Calculated properties

r²SCAN+rVV10 gives substitutional Y_Hf defect at the (010) 180° domain wall of Pca2_1 HfO2 (with the tetragonal pattern kept and the polar layers in register, at -2% biaxial strain across the polar axis, charge -1, defect at (0, 0, 0) of the non-polar parent's cell, one defect per 52 Å² of wall, wall moving with oxygen staying in its cation tetrahedron) (remark: not checked against measurements; uncorrected for its images' field, which can attract the wall) a highest overall climb for the wall to pass the defect (easier direction) of 0.464 eV and a highest overall climb for the wall to pass the defect (harder direction) of 0.659 eV.
PBEsol on r²SCAN+rVV10 geometries predicts that (Sr_Hf, V_O) defect pair at the 180° domain wall parallel to (100) in the polar orthorhombic Pca2₁ phase of Hf0.5Zr0.5O2 (with the tetragonal pattern reversed and the polar layers in register, cations ordered in planes that alternate along c, charge 0, defect at (0, 0, 0) and (0.25, -0.25, 0.25) of the non-polar parent's cell, 3-fold O site, one defect per 51 Å² of wall, wall moving with oxygen crossing the cation plane) (remark: not checked against measurements; the wall slides freely from some places; a well on the path isn't counted) has a highest overall climb for the wall to pass the defect (easier direction) of 1.287 eV and a highest overall climb for the wall to pass the defect (harder direction) of 1.295 eV.
r²SCAN+rVV10 gives N in place of O at the 180° domain wall on (010) in polar orthorhombic (Pca21) Hf0.5Zr0.5O2 (with the tetragonal pattern kept and the polar layers in register, cations ordered in planes that alternate along c, at -1% biaxial strain across the polar axis, charge -1, defect at (0.25, 0.75, 0.25) of the non-polar parent's cell, 3-fold O site, one defect per 53 Å² of wall, wall moving with oxygen staying in its cation tetrahedron) (remark: not checked against measurements; the wall slides freely from some places; uncorrected for its images' field, which can attract the wall) a highest overall climb for the wall to pass the defect (easier direction) of 0.440 eV and a highest overall climb for the wall to pass the defect (harder direction) of 0.483 eV.
HSE06 on r²SCAN+rVV10 geometries gives substitutional Mg_Hf defect at the (100) 180° domain wall of Pca2_1 Hf0.5Zr0.5O2 (with the tetragonal pattern reversed and the polar layers in register, cations ordered in planes that alternate along c, charge -2, defect at (0, 0, 0) of the non-polar parent's cell, one defect per 51 Å² of wall, wall moving with oxygen crossing the cation plane) (remark: not checked against measurements; the wall slides freely from some places; uncorrected for its images' field, which can attract the wall) a highest overall climb for the wall to pass the defect (easier direction) of 0.400 eV and a highest overall climb for the wall to pass the defect (harder direction) of 0.506 eV.